First-principles data

InSbO3 (space group R-3) was studied in vdW-DF-cx, where its magnetic moment equals 0.00 μB per atom. Within r²SCAN+rVV10, Cd2Mg2Te3Se (space group Cm) is found to have an atomic volume of 32.0 Å³/atom.